With PBE+D3(BJ), we obtain for an arsenic atom occupying a tellurium lattice site (AsTe) in Ga2TeSe in P-6m2, no. 187 (1/8 substitution) a substitution energy of 0.83 eV.
Calculations on a germanium atom occupying a gallium lattice site (GeGa) (site 2 of 2) in GaAlN2 in P3m1, no. 156 (1/8 substitution) with DFT (PBEsol) yield a substitution energy of 2.47 eV.
Calculations on Bi substituting for Se (site 4 of 4) in NbWMo2Se8 in P-6m2 (1 in 24) with PET-OMat-S (machine-learned potential) (remark: doubtful: it includes the strain energy of another functional's geometry) yield a substitution energy of 1.93 eV.
With DFT-LDA, we obtain for a nickel atom occupying a lithium lattice site (NiLi) in LiHg3 in P63/mmc, no. 194 (1/6 substitution) a substitution energy of 2.03 eV.
Calculations on a tantalum atom occupying a tungsten lattice site (TaW) in a sheet of WMoSe4 (1/6 substitution) with PET-OMat-S (machine-learned potential) yield a substitution energy of -0.92 eV.
Calculations on an aluminum atom occupying a gallium lattice site (AlGa) in stannite-type CuZn2GaS4 (1/4 substitution) with PET-OMat-S (machine-learned potential) yield a substitution energy of -0.97 eV.
Calculations on C substituting for N (site 4 of 4) in Sn3N4 in P31c (1 in 16) with r2SCAN meta-GGA yield a substitution energy of 2.71 eV.
With r²SCAN+D3(BJ)-ATM+SOC, we obtain for Ge substituting for In (next to 2 As and 2 Sb) in In2Ga3AlSbAs5 in Cm (1 in 6) (remark: doubtful: it includes the strain energy of another functional's geometry) a substitution energy of 0.84 eV.
Calculations on a selenium atom occupying a chlorine lattice site (SeCl) in CaCl2 in R-3m, no. 166 (1/32 substitution) with r²SCAN+rVV10 (remark: doubtful: it includes the strain energy of another functional's geometry) yield a substitution energy of 3.75 eV.
With PET-OMat-S (machine-learned potential), we obtain for a titanium atom occupying a chromium lattice site (TiCr) in A15 Cr3Si (1/24 substitution) a substitution energy of -0.20 eV.
With DFT (PBE), we obtain for an arsenic atom occupying a selenium lattice site (AsSe) in MoSeTe in P-6m2, no. 187 (1/8 substitution) (remark: doubtful: it includes the strain energy of another functional's geometry) a substitution energy of 1.21 eV.
Calculations on a titanium atom occupying a scandium lattice site (TiSc) in Sc4InN5 in I4/m, no. 87 (1/12 substitution) with DFT (PBE) yield a substitution energy of 0.86 eV.
Calculations on a fluorine atom occupying an oxygen lattice site (FO) (4-fold site) in Sr2GaTaO6 in I4/m, no. 87 (1/18 substitution) with r2SCAN meta-GGA yield a substitution energy of 1.42 eV.
With PET-OMAD-S (machine-learned potential), we obtain for an antimony atom occupying a germanium lattice site (SbGe) (site 2 of 3) in Ti4Ge3Si5 in C2, no. 5 (1/9 substitution) a substitution energy of 0.74 eV.
With PET-OMAD-S (machine-learned potential), we obtain for a silicon atom occupying a gallium lattice site (SiGa) (site 2 of 2) in Sc3InGa2N6 in Cm, no. 8 (1/4 substitution) a substitution energy of -0.77 eV.
Calculations on Bi substituting for Sb in Mg6GaSb in Pmm2 (1 in 4) with PET-OMat-S (machine-learned potential) yield a substitution energy of 0.17 eV.
With r²SCAN+D3(BJ), we obtain for an iron atom occupying a molybdenum lattice site (FeMo) (site 1 of 2) in WMo3S8 in Imm2, no. 44 (1/6 substitution) a substitution energy of 3.28 eV.
With MACE-MPA-0+D3(BJ) (machine-learned potential), we obtain for a bismuth atom occupying a tellurium lattice site (BiTe) (3-fold site) in Te6O11Br2 in Cmcm, no. 63 (1/12 substitution) a substitution energy of -0.53 eV.
With MACE-MPA-0 (machine-learned potential), we obtain for a silicon atom occupying a nitrogen lattice site (SiN) (next to 3 Al and 3 Y) in YInAlN3 in P3m1, no. 156 (1/12 substitution) a substitution energy of 3.65 eV.
With r2SCAN meta-GGA, we obtain for Zn substituting for Ga (site 2 of 5) in InGa5As6 in P3m1 (1 in 20) a substitution energy of 0.61 eV.
With DFT (PBEsol), we obtain for a gallium atom occupying a silicon lattice site (GaSi) in 2H-SiC in P63mc, no. 186 (doped at 1 in 18, biaxially strained by -0.75% in the (0001) plane) a substitution energy of 2.59 eV.
With r²SCAN+D3(BJ), we obtain for Bi substituting for Te (site 3 of 3) in Sb4S3Te3 in P1 (1 in 9) (remark: doubtful: it includes the strain energy of another functional's geometry) a substitution energy of 0.58 eV.
Calculations on substitutional zinc (ZnCu) in fcc Cu (1/27 substitution) with DFT (PBEsol) yield a substitution energy of -0.18 eV.
Calculations on a nitrogen atom occupying an oxygen lattice site (NO) in low quartz (SiO2) (1/18 substitution) with r2SCAN meta-GGA yield a substitution energy of 5.23 eV.
Calculations on Hf substituting for La in LaN3O6 in R3m (1 in 5) with MACE-MPA-0 (machine-learned potential) (remark: doubtful: it relaxed to a cell whose proportions differ from the given one's by over 8%) yield a substitution energy of 2.46 eV.
Calculations on a cadmium atom occupying an indium lattice site (CdIn) (site 2 of 3) in Th3In5 in Cmcm, no. 63 (1/20 substitution) with r2SCAN meta-GGA yield a substitution energy of 0.45 eV.
Calculations on a zinc atom occupying an aluminum lattice site (ZnAl) (next to 4 Al, 5 Ta and 3 Ti) in TiTaAl2 in C2/m, no. 12 (1/18 substitution) with PET-OMat-S (machine-learned potential) yield a substitution energy of 0.42 eV.
With MACE-MPA-0 (machine-learned potential), we obtain for a zinc atom occupying an aluminum lattice site (ZnAl) (next to 4 Ag, 1 Cu and 1 Ni) in NiAg2Cu2Al5 in Cm, no. 8 (1/15 substitution) a substitution energy of 0.23 eV.
Calculations on a gallium atom occupying an aluminum lattice site (GaAl) (5-fold site) in BaAl4 in I4/mmm, no. 139 (doped at 1 in 20, biaxially strained by +1.5% in the (001) plane) with DFT-LDA yield a substitution energy of -0.36 eV.
With PET-OMat-S (machine-learned potential), we obtain for a chlorine atom occupying a sulfur lattice site (ClS) (site 3 of 3) in W2S3Se in P-6m2, no. 187 (1/18 substitution) (remark: doubtful: it includes the strain energy of another functional's geometry) a substitution energy of 0.79 eV.
With PET-OMAD-S (machine-learned potential), we obtain for an aluminum atom occupying a tin lattice site (AlSn) (site 1 of 2) in HfSn2SiO8 in Cmm2, no. 35 (1/8 substitution) a substitution energy of -2.06 eV.
Calculations on a hydrogen atom occupying an oxygen lattice site (HO) (site 1 of 3) in Ta2O5 in Cmmm, no. 65 (1/20 substitution) with SevenNet-l3i5 (machine-learned potential) yield a substitution energy of 4.36 eV.